First-principles data

SrP (space group P-62m) | AMSET without the carriers' screening of phonons (r2SCAN's bands fitted to HSE06's, with spin-orbit coupling) | μ_n at 600 K from AMSET: 34 cm2/V·s | n-type PF_max at 600 K calculated with AMSET: 6.2 μW/(cm K²) | AMSET-predicted Seebeck coefficient α at 600 K for 10¹⁹ cm⁻³ electron doping: -285 μV/K | zT_max (n-type, 600 K, assumed κ_lat): 0.27 | AMSET electron mobility along the second-best axis at 600 K: 9 cm2/V·s | Fröhlich scattering rate for electrons in the pristine material at 600 K: 141.5 per ps
NdTeF (space group P4/nmm) | HSE (remark: 4f levels left out) | calculated band gap: 1.09 eV
Ga2Ir2Y (space group P4/nmm) | r²SCAN | cell volume per atom: 17.9 Å³/atom
Lu2C3N6 (space group R32) | HSE | calculated band gap: 4.95 eV
AlAu3Na4 (space group I4/mcm) | r²SCAN | calculated band gap: 0.00 eV
Ga2TeS2 (space group I4_1md) | r2SCANh | calculated minimum direct band gap: 3.21 eV | calculated band gap in the presence of spin-orbit coupling: 3.02 eV | crystallographic density D_x: 4.23 g cm⁻³ | formation energy with respect to competing phases: -22 meV per atom
Fe13Ge2(11-2) slab (space group P-1) | r²SCAN | surface energy σ: 2.15 J/m2
Ru2LuP2 (space group I4/mmm) | r²SCAN | total magnetic moment per atom: 0.00 μB/atom
PbCo2Zr2 (space group Cmmm) | r²SCAN | maximum local magnetic moment: 1.25 μ_B | saturation magnetic polarisation J_s: 0.00 T | modulus of the electron spin polarization P(E_F): 0.00 % | energy advantage of parallel spin alignment over the best alternative arrangement: -13 meV per magnetic atom
Ba2CuP2O8 (space group C2/m) | r2SCAN+U | rigidity modulus: 27 GPa | modulus of elasticity: 72 GPa
Be2Ge2SbP3 (space group C2) | HSE | calculated minimum direct band gap: 1.41 eV
Ca(IO3)2·H2O (space group P2_1/c) | r2SCAN0 | calculated minimum direct band gap: 6.36 eV | crystallographic density D_x: 4.32 g cm⁻³ | formation energy with respect to competing phases: 3 meV per atom [measured: density = 4.24 g/cm³ (brüggenite, single crystal, measured specific gravity)]